an isolated pair of neutral S and Hg atoms, lowest electronic state found, spin-unrestricted
functional: scalar-relativistic r²SCAN
net number of unpaired spins (0.9 Å apart): 0.00
net number of unpaired spins (1 Å apart): 0.00
net number of unpaired spins (1.1 Å apart): 0.00
net number of unpaired spins (1.2 Å apart): 0.00
net number of unpaired spins (1.3 Å apart): 0.00
net number of unpaired spins (1.4 Å apart): 0.00

isolated system of one neutral phosphorus atom and one neutral rhodium atom, lowest unrestricted SCF solution located
functional: scalar-relativistic LDA
remark: unlike r2SCAN's
net number of unpaired spins (0.7 Å apart): 0.00
net number of unpaired spins (1.3 Å apart): 0.00
net number of unpaired spins (2 Å apart): 0.00

isolated system of one neutral tellurium atom and one neutral osmium atom, lowest unrestricted SCF solution located
functional: scalar-relativistic Hartree-Fock
remark: unlike r2SCAN's
net number of unpaired spins (0.45 Å apart): 2
net number of unpaired spins (0.6 Å apart): 2
net number of unpaired spins (1.6 Å apart): 2
net number of unpaired spins (1.8 Å apart): 4
net number of unpaired spins (2 Å apart): 4

isolated system of one neutral copper atom and one neutral zirconium atom, lowest unrestricted SCF solution located
functional: scalar-relativistic ωB97M-V
remark: unlike r2SCAN's
net number of unpaired spins (0.6 Å apart): 3

an isolated pair of neutral Te and Hf atoms, lowest electronic state found, spin-unrestricted
functional: scalar-relativistic LDA
remark: unlike r2SCAN's
net number of unpaired spins (0.4 Å apart): 2

an isolated pair of neutral Li and Cl atoms, lowest electronic state found, spin-unrestricted
functional: scalar-relativistic r²SCAN
net number of unpaired spins (0.8 Å apart): 0.00
net number of unpaired spins (0.9 Å apart): 0.00
net number of unpaired spins (1 Å apart): 0.00
net number of unpaired spins (1.1 Å apart): 0.00
net number of unpaired spins (1.2 Å apart): 0.00
net number of unpaired spins (1.3 Å apart): 0.00

isolated system of one neutral aluminum atom and one neutral scandium atom, lowest unrestricted SCF solution located
functional: scalar-relativistic LDA
remark: unlike r2SCAN's
net number of unpaired spins (1.1 Å apart): 0.00
net number of unpaired spins (1.8 Å apart): 0.00
net number of unpaired spins (2 Å apart): 4

an isolated pair of neutral As and Cd atoms, lowest electronic state found, spin-unrestricted
functional: scalar-relativistic r²SCAN
net number of unpaired spins (0.3 Å apart): 1
net number of unpaired spins (0.4 Å apart): 1
net number of unpaired spins (0.45 Å apart): 1
net number of unpaired spins (0.5 Å apart): 1
net number of unpaired spins (0.6 Å apart): 1
net number of unpaired spins (0.7 Å apart): 1

an isolated pair of neutral Zr and Pd atoms, lowest electronic state found, spin-unrestricted
functional: scalar-relativistic CCSD(T)
remark: unlike r2SCAN's
net number of unpaired spins (0.45 Å apart): 2
net number of unpaired spins (0.5 Å apart): 2

isolated system of one neutral magnesium atom and one neutral sulfur atom, lowest unrestricted SCF solution located
functional: scalar-relativistic MP2
remark: unlike r2SCAN's
net number of unpaired spins (0.125 Å apart): 2
net number of unpaired spins (0.15 Å apart): 2
net number of unpaired spins (0.3 Å apart): 2

an isolated pair of neutral He and Al atoms, lowest electronic state found, spin-unrestricted
functional: scalar-relativistic CCSD(T)
remark: unlike r2SCAN's
net number of unpaired spins (0.4 Å apart): 1

isolated system of one neutral neon atom and one neutral krypton atom, lowest unrestricted SCF solution located
functional: scalar-relativistic CCSD(T)
remark: unlike r2SCAN's
net number of unpaired spins (0.3 Å apart): 0.00

isolated system of one neutral arsenic atom and one neutral thallium atom, lowest unrestricted SCF solution located
functional: scalar-relativistic ωB97M-V
remark: unlike r2SCAN's
net number of unpaired spins (0.4 Å apart): 2
net number of unpaired spins (0.5 Å apart): 0.00

an isolated pair of neutral Fe and Rb atoms, lowest electronic state found, spin-unrestricted
functional: scalar-relativistic r²SCAN
remark: spin-contaminated, so the true ground state's may differ
net number of unpaired spins (2.6 Å apart): 3

an isolated pair of neutral Li and N atoms, lowest electronic state found, spin-unrestricted
functional: scalar-relativistic ωB97M-V
remark: unlike r2SCAN's
net number of unpaired spins (1.1 Å apart): 0.00

isolated system of one neutral iron atom and one neutral platinum atom, lowest unrestricted SCF solution located
functional: scalar-relativistic r²SCAN
net number of unpaired spins (0.8 Å apart): 2
net number of unpaired spins (0.9 Å apart): 2
net number of unpaired spins (1 Å apart): 2
net number of unpaired spins (1.1 Å apart): 2
net number of unpaired spins (1.2 Å apart): 2
net number of unpaired spins (1.3 Å apart): 2

an isolated pair of neutral Cs and Lu atoms, lowest electronic state found, spin-unrestricted
functional: scalar-relativistic Hartree-Fock
remark: unlike r2SCAN's
net number of unpaired spins (1.6 Å apart): 2

isolated system of one neutral arsenic atom and one neutral lanthanum atom, lowest unrestricted SCF solution located
functional: scalar-relativistic MP2
remark: unlike r2SCAN's
net number of unpaired spins (1.5 Å apart): 0.00

an isolated pair of neutral S and Tl atoms, lowest electronic state found, spin-unrestricted
functional: scalar-relativistic r²SCAN
net number of unpaired spins (1.3 Å apart): 1
net number of unpaired spins (1.4 Å apart): 1
net number of unpaired spins (1.5 Å apart): 1
net number of unpaired spins (1.6 Å apart): 1
net number of unpaired spins (1.8 Å apart): 1
net number of unpaired spins (2 Å apart): 1

an isolated pair of neutral Ti and Xe atoms, lowest electronic state found, spin-unrestricted
functional: scalar-relativistic r²SCAN
net number of unpaired spins (2.6 Å apart): 4
net number of unpaired spins (2.8 Å apart): 4
net number of unpaired spins (3 Å apart): 4

an isolated pair of neutral He and Ti atoms, lowest electronic state found, spin-unrestricted
functional: scalar-relativistic CCSD(T)
remark: unlike r2SCAN's
net number of unpaired spins (2.4 Å apart): 2

isolated system of one neutral argon atom and one neutral lead atom, lowest unrestricted SCF solution located
functional: scalar-relativistic r²SCAN
net number of unpaired spins (1.3 Å apart): 2
net number of unpaired spins (1.4 Å apart): 2
net number of unpaired spins (1.5 Å apart): 2
net number of unpaired spins (1.6 Å apart): 2
net number of unpaired spins (1.8 Å apart): 2
net number of unpaired spins (2 Å apart): 2

an isolated pair of neutral F and Rb atoms, lowest electronic state found, spin-unrestricted
functional: scalar-relativistic r²SCAN
net number of unpaired spins (0.45 Å apart): 0.00
net number of unpaired spins (0.5 Å apart): 0.00
net number of unpaired spins (0.6 Å apart): 0.00
net number of unpaired spins (0.7 Å apart): 0.00
net number of unpaired spins (0.8 Å apart): 0.00
net number of unpaired spins (0.9 Å apart): 0.00

an isolated pair of neutral Ag and Lu atoms, lowest electronic state found, spin-unrestricted
functional: scalar-relativistic CCSD(T)
remark: unlike r2SCAN's
net number of unpaired spins (1.6 Å apart): 0.00

an isolated pair of neutral Li and Sb atoms, lowest electronic state found, spin-unrestricted
functional: scalar-relativistic r²SCAN
net number of unpaired spins (0.1 Å apart): 0.00
net number of unpaired spins (0.125 Å apart): 0.00
net number of unpaired spins (0.15 Å apart): 0.00
net number of unpaired spins (0.2 Å apart): 0.00
net number of unpaired spins (0.25 Å apart): 0.00
net number of unpaired spins (0.3 Å apart): 0.00

isolated system of one neutral silicon atom and one neutral cobalt atom, lowest unrestricted SCF solution located
functional: scalar-relativistic CCSD(T)
remark: unlike r2SCAN's
net number of unpaired spins (0.45 Å apart): 1

isolated system of one neutral magnesium atom and one neutral gold atom, lowest unrestricted SCF solution located
functional: scalar-relativistic r²SCAN
net number of unpaired spins (2 Å apart): 1
net number of unpaired spins (2.2 Å apart): 1

isolated system of one neutral niobium atom and one neutral gold atom, lowest unrestricted SCF solution located
functional: scalar-relativistic LDA
remark: unlike r2SCAN's
net number of unpaired spins (0.35 Å apart): 0.00

isolated system of one neutral iron atom and one neutral krypton atom, lowest unrestricted SCF solution located
functional: scalar-relativistic CCSD(T)
remark: unlike r2SCAN's
net number of unpaired spins (0.4 Å apart): 2

isolated system of one neutral cobalt atom and one neutral xenon atom, lowest unrestricted SCF solution located
functional: scalar-relativistic r²SCAN
net number of unpaired spins (0.7 Å apart): 1
net number of unpaired spins (0.8 Å apart): 1
net number of unpaired spins (0.9 Å apart): 1
net number of unpaired spins (1 Å apart): 1
net number of unpaired spins (1.1 Å apart): 1
net number of unpaired spins (1.2 Å apart): 1

an isolated pair of neutral Zr and Xe atoms, lowest electronic state found, spin-unrestricted
functional: scalar-relativistic CCSD(T)
remark: unlike r2SCAN's
net number of unpaired spins (1.6 Å apart): 2
net number of unpaired spins (2.2 Å apart): 2
net number of unpaired spins (2.4 Å apart): 2
net number of unpaired spins (2.6 Å apart): 2
net number of unpaired spins (2.8 Å apart): 2
net number of unpaired spins (3 Å apart): 2

isolated system of one neutral lutetium atom and one neutral gold atom, lowest unrestricted SCF solution located
functional: scalar-relativistic r²SCAN
net number of unpaired spins (0.45 Å apart): 2
net number of unpaired spins (0.5 Å apart): 0.00
net number of unpaired spins (0.7 Å apart): 2
net number of unpaired spins (0.8 Å apart): 2
net number of unpaired spins (0.9 Å apart): 2
net number of unpaired spins (1 Å apart): 2